Computed values

[r2SCAN with half a core hole] amorphous In-Ga-Zn oxide (In:Ga:Zn = 5:1:6), O atom (neighbours Zn at 1.94 Å (which has 4 O), In at 2.16 Å (6 O), In at 2.20 Å (5 O)), defect-free, quenched sample 1, 1 eV broadening, energy scale calibrated to ZnO's measured peak (remark: such values missed their lab check; a learned potential made the glass): O K-edge absorption onset at a cross section of 0.25 Mb = 530.72 eV, O K-edge XAS centroid (528–548 eV) = 538.23 eV, oxygen K-edge absorption peak energy (1st of 4 peaks) = 532.9 eV, O K-edge XAS peak position (peak 2 of 4) = 536.1 eV, O K-edge XANES peak position (peak 3 of 4) = 540.0 eV, location of the 4th of 4 maxima in the O K-edge absorption cross-section = 542.2 eV
[LAK with a full core hole on r2SCAN geometries] amorphous 1:2:1 indium-gallium-zinc oxide, O atom (neighbours Ga at 1.81 Å (which has 4 O), In at 2.10 Å (5 O), In at 2.19 Å (6 O); 2.87 Å from the defect) at an O vacancy (charge +2; the missing O was bonded to 1 In, 1 Ga and 1 Zn; nearest metals Zn at 2.1 Å, Ga at 2.7 Å, In at 2.9 Å, Zn at 3.4 Å and Ga at 3.5 Å), 1 eV smearing, energy calibration from the experimental ZnO peak position (remark: such values missed their lab check; a learned potential made the glass; includes a lasting rearrangement of the glass): O K-edge absorption onset at a cross section of 0.25 Mb = 531.68 eV, O K-edge XAS centroid (528–548 eV) = 538.34 eV, oxygen K-edge absorption peak energy (1st of 3 peaks) = 534.4 eV, O K-edge XAS peak position (peak 2 of 3) = 539.4 eV, O K-edge XANES peak position (peak 3 of 3) = 545.4 eV
[r2SCAN with half a core hole] amorphous 2:1:2 indium-gallium-zinc oxide, O atom (neighbours In at 2.02 Å (which has 4 O), In at 2.08 Å (6 O), Zn at 2.14 Å (5 O)), defect-free quenched configuration #2, spectral broadening 1 eV, measured ZnO peak used as the energy calibration standard (remark: such values missed their lab check; a learned potential made the glass): O K-edge absorption onset at a cross section of 0.25 Mb = 530.29 eV, O K-edge XAS centroid (528–548 eV) = 538.37 eV, oxygen K-edge absorption peak energy (1st of 4 peaks) = 532.7 eV, O K-edge XAS peak position (peak 2 of 4) = 535.9 eV, O K-edge XANES peak position (peak 3 of 4) = 538.9 eV, location of the 4th of 4 maxima in the O K-edge absorption cross-section = 546.2 eV
[r2SCAN with half a core hole] amorphous InGaZnO4, O atom (neighbours Ga at 1.87 Å (which has 4 O), Zn at 1.89 Å (4 O), Zn at 1.96 Å (4 O); 2.54 Å from the defect) at an O vacancy (charge 0; the missing O was bonded to 1 In and 3 Zn; nearest metals In at 1.6 Å, Zn at 1.8 Å, Zn at 2.2 Å, Zn at 2.6 Å and In at 3.2 Å), 1 eV broadening, energy scale calibrated to ZnO's measured peak (remark: such values missed their lab check; a learned potential made the glass): O K-edge absorption onset at a cross section of 0.25 Mb = 531.92 eV, O K-edge XAS centroid (528–548 eV) = 539.03 eV, oxygen K-edge absorption peak energy (1st of 4 peaks) = 535.0 eV, O K-edge XAS peak position (peak 2 of 4) = 538.2 eV, O K-edge XANES peak position (peak 3 of 4) = 542.5 eV, location of the 4th of 4 maxima in the O K-edge absorption cross-section = 545.0 eV
[r2SCAN with a full core hole] amorphous-phase In2O3, O atom (neighbours In at 2.04 Å (which has 4 O), In at 2.09 Å (5 O), In at 2.14 Å (4 O)), defect-free quenched configuration #3, spectral broadening 1 eV, measured ZnO peak used as the energy calibration standard (remark: such values missed their lab check; a learned potential made the glass): O K-edge absorption onset at a cross section of 0.25 Mb = 531.11 eV, O K-edge XAS centroid (528–548 eV) = 537.94 eV, oxygen K-edge absorption peak energy (1st of 4 peaks) = 532.6 eV, O K-edge XAS peak position (peak 2 of 4) = 536.4 eV, O K-edge XANES peak position (peak 3 of 4) = 539.2 eV, location of the 4th of 4 maxima in the O K-edge absorption cross-section = 544.8 eV
[r2SCAN with a full core hole] non-crystalline In-Zn oxide of metal composition In:Zn = 1:1, mean spectrum of 8 random O atoms, defect-free quenched configuration #2, spectral broadening 1 eV, measured ZnO peak used as the energy calibration standard (remark: such values missed their lab check; a learned potential made the glass): O K-edge absorption onset at a cross section of 0.25 Mb = 531.26 eV, O K-edge XAS centroid (528–548 eV) = 538.14 eV, oxygen K-edge absorption peak energy (1st of 2 peaks) = 533.3 eV, O K-edge XAS peak position (peak 2 of 2) = 537.3 eV
[LAK with a full core hole on r2SCAN geometries] non-crystalline In-Ga oxide of metal composition In:Ga = 1:1, O atom (neighbours Ga at 1.85 Å (which has 5 O), In at 2.01 Å (5 O), In at 2.25 Å (6 O)), defect-free quenched configuration #1, spectral broadening 1 eV, measured ZnO peak used as the energy calibration standard (remark: such values missed their lab check; a learned potential made the glass): O K-edge absorption onset at a cross section of 0.25 Mb = 531.45 eV, O K-edge XAS centroid (528–548 eV) = 538.46 eV, oxygen K-edge absorption peak energy (1st of 4 peaks) = 534.0 eV, O K-edge XAS peak position (peak 2 of 4) = 536.2 eV, O K-edge XANES peak position (peak 3 of 4) = 541.2 eV, location of the 4th of 4 maxima in the O K-edge absorption cross-section = 546.8 eV
[r2SCAN with a full core hole] amorphous 4:2:3 indium-gallium-zinc oxide, O atom (of a hydroxyl; neighbours Ga at 1.93 Å (which has 4 O), In at 2.28 Å (6 O); H at 1.010 Å; 1.01 Å from the defect) at interstitial H (charge +1; as a hydroxyl; nearest metals Ga at 2.4 Å, In at 2.7 Å, Ga at 2.8 Å, In at 2.8 Å and In at 2.8 Å), 1 eV smearing, energy calibration from the experimental ZnO peak position (remark: such values missed their lab check; a learned potential made the glass): O K-edge absorption onset at a cross section of 0.25 Mb = 533.24 eV, O K-edge XAS centroid (528–548 eV) = 539.25 eV, oxygen K-edge absorption peak energy (1st of 2 peaks) = 534.7 eV, O K-edge XAS peak position (peak 2 of 2) = 539.2 eV
[r2SCAN with half a core hole] amorphous In-Ga-Zn oxide (In:Ga:Zn = 2:2:1), O atom (neighbours Ga at 1.87 Å (which has 4 O), Ga at 1.87 Å (5 O), Ga at 1.90 Å (5 O)), defect-free, quenched sample 2, 1 eV broadening, energy scale calibrated to ZnO's measured peak (remark: such values missed their lab check; a learned potential made the glass): O K-edge absorption onset at a cross section of 0.25 Mb = 533.44 eV, O K-edge XAS centroid (528–548 eV) = 539.18 eV, energy position E_max of the only O K-edge XAS maximum = 538.4 eV
[LAK with a full core hole on r2SCAN geometries] amorphous In-Zn oxide (In:Zn = 1:3), O atom (neighbours Zn at 1.89 Å (which has 4 O), Zn at 1.93 Å (4 O), Zn at 1.95 Å (4 O), Zn at 1.96 Å (4 O)), defect-free, quenched sample 4, 1 eV broadening, energy scale calibrated to ZnO's measured peak (remark: such values missed their lab check; a learned potential made the glass): O K-edge absorption onset at a cross section of 0.25 Mb = 532.16 eV, O K-edge XAS centroid (528–548 eV) = 539.04 eV, oxygen K-edge absorption peak energy (1st of 3 peaks) = 534.9 eV, O K-edge XAS peak position (peak 2 of 3) = 537.8 eV, O K-edge XANES peak position (peak 3 of 3) = 543.7 eV
[LAK with a full core hole on r2SCAN geometries] amorphous In-Ga-Zn oxide (In:Ga:Zn = 1:1:4), O atom (neighbours Ga at 1.86 Å (which has 4 O), Ga at 1.87 Å (4 O), Zn at 1.89 Å (4 O)), defect-free, quenched sample 3, 1 eV broadening, energy scale calibrated to ZnO's measured peak (remark: such values missed their lab check; a learned potential made the glass): O K-edge absorption onset at a cross section of 0.25 Mb = 532.81 eV, O K-edge XAS centroid (528–548 eV) = 538.69 eV, oxygen K-edge absorption peak energy (1st of 2 peaks) = 535.5 eV, O K-edge XAS peak position (peak 2 of 2) = 545.9 eV
[r2SCAN with a full core hole] amorphous 1:3:2 indium-gallium-zinc oxide, O atom (neighbours Ga at 1.85 Å (which has 4 O), Ga at 1.94 Å (4 O), Ga at 1.98 Å (4 O); 2.43 Å from the defect) at an O vacancy (charge +2; the missing O was bonded to 2 In and 1 Ga; nearest metals Ga at 2.0 Å, Ga at 2.4 Å, In at 2.4 Å, In at 3.0 Å and Ga at 3.0 Å), 1 eV smearing, energy calibration from the experimental ZnO peak position (remark: such values missed their lab check; a learned potential made the glass; includes a lasting rearrangement of the glass): O K-edge absorption onset at a cross section of 0.25 Mb = 532.90 eV, O K-edge XAS centroid (528–548 eV) = 538.36 eV, oxygen K-edge absorption peak energy (1st of 4 peaks) = 534.6 eV, O K-edge XAS peak position (peak 2 of 4) = 537.4 eV, O K-edge XANES peak position (peak 3 of 4) = 543.1 eV, location of the 4th of 4 maxima in the O K-edge absorption cross-section = 545.3 eV
[r2SCAN with half a core hole] amorphous 2:1:1 indium-gallium-zinc oxide, O atom (neighbours Zn at 1.98 Å (which has 5 O), In at 2.02 Å (5 O), In at 2.15 Å (6 O); 3.02 Å from the defect) at an O vacancy (charge 0; the missing O was bonded to 2 In and 1 Ga; nearest metals Ga at 1.6 Å, In at 1.9 Å, In at 2.6 Å, Zn at 2.7 Å and Zn at 2.9 Å), 1 eV smearing, energy calibration from the experimental ZnO peak position (remark: such values missed their lab check; a learned potential made the glass): O K-edge absorption onset at a cross section of 0.25 Mb = 530.36 eV, O K-edge XAS centroid (528–548 eV) = 538.73 eV, oxygen K-edge absorption peak energy (1st of 3 peaks) = 533.2 eV, O K-edge XAS peak position (peak 2 of 3) = 537.6 eV, O K-edge XANES peak position (peak 3 of 3) = 542.5 eV
[LAK with a full core hole on r2SCAN geometries] amorphous 5:1:3 indium-gallium-zinc oxide, O atom (neighbours Zn at 2.00 Å (which has 4 O), In at 2.17 Å (6 O), In at 2.17 Å (5 O), In at 2.20 Å (5 O); 2.75 Å from the defect) at an O vacancy (charge +2; the missing O was bonded to 3 In and 1 Zn; nearest metals In at 2.3 Å, In at 2.3 Å, Zn at 2.6 Å, In at 2.6 Å and In at 3.7 Å), 1 eV smearing, energy calibration from the experimental ZnO peak position (remark: such values missed their lab check; a learned potential made the glass): O K-edge absorption onset at a cross section of 0.25 Mb = 531.08 eV, O K-edge XAS centroid (528–548 eV) = 538.50 eV, oxygen K-edge absorption peak energy (1st of 4 peaks) = 532.8 eV, O K-edge XAS peak position (peak 2 of 4) = 534.8 eV, O K-edge XANES peak position (peak 3 of 4) = 537.1 eV, location of the 4th of 4 maxima in the O K-edge absorption cross-section = 541.0 eV
[r2SCAN with a full core hole] non-crystalline In-Ga oxide of metal composition In:Ga = 3:1, mean spectrum of 8 random O atoms, defect-free quenched configuration #4, spectral broadening 1 eV, measured ZnO peak used as the energy calibration standard (remark: such values missed their lab check; a learned potential made the glass): O K-edge absorption onset at a cross section of 0.25 Mb = 531.79 eV, O K-edge XAS centroid (528–548 eV) = 538.48 eV, oxygen K-edge absorption peak energy (1st of 2 peaks) = 533.6 eV, O K-edge XAS peak position (peak 2 of 2) = 538.1 eV
[LAK with a full core hole on r2SCAN geometries] amorphous In-Ga-Zn oxide (In:Ga:Zn = 3:1:2), O atom (of those within 4 Å) whose 1s level changes most at an O vacancy (charge 0) (remark: such values missed their lab check; a learned potential made the glass; some sites may ionize in a larger cell; some sites include a lasting rearrangement of the glass): O K-edge onset (σ = 0.25 Mb, 1 eV broadening, calibrated to expt. ZnO peak, avg. of 14 sites) = 531.63 eV, min E_onset of the O K edge (14 sites, σ_abs = 0.25 Mb, broadening 1 eV, aligned to exp. ZnO peak) = 530.88 eV, 14-site maximum of the O K-shell photoabsorption threshold Eth (0.25 Mb crossing, 1 eV smearing, calibrated to the experimental ZnO peak position) = 532.52 eV, spread (1 s.d.) of the X-ray absorption onset at the oxygen K edge among 14 sites = 0.41 eV, spectral center of mass of the oxygen K-edge XAS within 528–548 eV, after 1 eV broadening and alignment to the measured ZnO peak, mean over 14 sites = 538.47 eV, minimum over 14 sites of the intensity-weighted mean energy of the O K-edge absorption in the 528–548 eV range, with 1 eV broadening and calibration to the measured ZnO peak = 538.12 eV